DFT results

With r2SCAN+rVV10, we obtain for cubic BaTe (100) deposited on rhombohedral MgCN2 (01-12) a work of interfacial separation of 0.672 J m-2, a smallest cross-interface atomic separation of 2.82 Å and an interface dipole barrier of -0.164 eV.
Calculations on hexagonal ZnO (11-20) on top of cubic CuCl (110) with r2SCAN+rVV10 with HSE06 band edges yield a VBO (ZnO − CuCl) of -1.59 eV and a CBO (ZnO − CuCl) of -1.43 eV.
Calculations on hexagonal MoS2 (0001) deposited on tetragonal Ga2AsP (112) [zincblende (110)] with r2SCAN+rVV10 yield a work of interfacial separation of 0.264 J m-2, a smallest cross-interface atomic separation of 3.45 Å and an interface dipole barrier of 0.106 eV.
With r2SCAN+rVV10 with HSE06 band edges, we obtain for bcc W (110) on top of cubic BAs (111)A, lattice match 4 (remark: this method failed a lab check: a barrier's change between two metals on one substrate) an E_c − E_F at the interface of 0.839 eV and an E_F − E_v at the interface of 0.915 eV.
Calculations on L12 Pt3In (Pm-3m) (partner: SrTiO3(001), face: (1 1 0)) with r2SCAN+rVV10 yield a W_adh with SrTiO3(001) (DFT, r²SCAN+rVV10) of 1.82 J m-2 and a r2SCAN+rVV10 wetting ratio with SrTiO3(001) of 0.43.
With r2SCAN+rVV10, we obtain for I-42d AgInS2(110) on Im-3 IrP3(110) a work of interfacial separation of 1.46 J m-2, a smallest cross-interface atomic separation of 2.34 Å and an interface dipole barrier of 0.932 eV.
With r2SCAN+rVV10, we obtain for monolayer PtSSe stacked on monolayer WSSe an interfacial binding energy (E_b) of 16.2 meV/Å², a d_int of 3.55 Å and an interfacial dipole step ΔV of 0.0699 eV.
With DFT-r2SCAN, we obtain for Sc6Al2O (Fm-3m, No. 225) a first-step mass gain due to Mg uptake of 14.3 %.
With DFT-r2SCAN, we obtain for a solid solution of potassium in copper at a temperature of 650 K a free energy of grain boundary segregation of -1.81 eV, a strongest segregation energy of -1.99 eV and an excess volume per solute atom of 16.7 Å^3.
With r2SCAN+rVV10 with HSE06 band edges, we obtain for tetragonal MgF2 (110) on top of cubic CdS (110) a VBO (MgF2 − CdS) of -4.84 eV and a CBO (MgF2 − CdS) of 2.69 eV.
With r2SCAN+rVV10, we obtain for bcc Mo (110) deposited on rhombohedral LaAlO3 (10-14) a smallest cross-interface atomic separation of 2.14 Å and an interface dipole barrier of 1.25 eV.
With DFT-r2SCAN, we obtain for IrSi on Si(110) an interfacial energy γ of 1.16 J m-2.
With HSE06+SOC, we obtain for Al0.125Ga0.875As0.5625Sb0.4375/In0.875Ga0.125As on InP(001) a CBO (In0.875Ga0.125As − Al0.125Ga0.875As0.5625Sb0.4375) of -0.663 eV, a VBO (Al0.125Ga0.875As0.5625Sb0.4375 − In0.875Ga0.125As) of 0.189 eV, a calculated band gap of Al0.125Ga0.875As0.5625Sb0.4375 of 0.843 eV and a calculated band gap of In0.875Ga0.125As of 0.369 eV.
With r2SCAN+rVV10, we obtain for P-3m1 PdTe2(0001) on R3m ZrCl2(0001), fit 2 (remark: this method failed a lab check: work of separation) a work of interfacial separation of 0.256 J m-2.
With r2SCAN+rVV10, we obtain for cubic TiW (110) [bcc (110)] deposited on tetragonal ZrO2 (100) (remark: this method failed a lab check: work of separation) a work of interfacial separation of 2.29 J m-2.
With r2SCAN+rVV10 with HSE06 band edges, we obtain for cubic SrF2 (111) on top of cubic KZnF3 (100), lattice match 4 a VBO (SrF2 − KZnF3) of -1.99 eV and a CBO (SrF2 − KZnF3) of 0.699 eV.
Calculations on an AlFe gate electrode on Al2O3 with r2SCAN with HSE06 band edges (remark: a learned potential made the glass; doubtful) yield an E_F − E_v at the interface of 4.73 eV.
With r2SCAN+rVV10 with HSE06 band edges, we obtain for cubic Ir (100) on top of orthorhombic SrHfO3 (010), lattice match 3 (remark: this method failed a lab check: a barrier's change between two metals on one substrate) an E_c − E_F at the interface of 2.87 eV and an E_F − E_v at the interface of 2.88 eV.
With r2SCAN+rVV10, we obtain for Al2CO (aluminum monoxycarbide) (Pna21, No. 33) a B_0 of 167 GPa.
Calculations on Ni (Fm-3m) (no spin) with DFT-r2SCAN yield a density ρ of 9.38 g/cc, a cohesive energy (E_coh) of 4.53 eV atom⁻¹ and a DOS at the Fermi level of 3.422 per eV per atom. Measurements on Ni (Fm-3m) find a cohesive energy of 4.47 eV per atom (heat of sublimation). Measurements on Ni (fcc, Fm-3m) find a density of 8.9 g/cm³ (298 K).
Calculations on tetragonal perovskite strontium tantalum oxynitride with DFT-r2SCAN yield a mean atomic volume of 12.9 A^3/atom.
With r2SCAN+rVV10, we obtain for trigonal Co2AlSi2 (11-20) deposited on monoclinic ZrO2 (11-1) (remark: this method failed a lab check: work of separation) a work of interfacial separation of 1.24 J m-2.
Calculations on cubic Xe (111) on top of trigonal BaMg2Bi2 (0001) with r2SCAN+rVV10 with HSE06 band edges yield a VBO (Xe − BaMg2Bi2) of -4.66 eV and a CBO (Xe − BaMg2Bi2) of 1.74 eV.
Calculations on tetragonal Ta2Ni (101) deposited on α-Li3N (11-20) with r2SCAN+rVV10 (remark: this method failed a lab check: work of separation) yield a work of interfacial separation of 3.08 J m-2.